Computed values

When N solute atom at the [1-10]-axis Σ11 symmetric tilt CSL boundary on the (113) plane of fcc Ag (0.70 nm² per solute atom) is calculated with r2SCAN (remark: this method missed its lab check), the lowest segregation energy, referenced to an interstitial site in bulk Ag (negative values favour segregation) is -0.36 eV.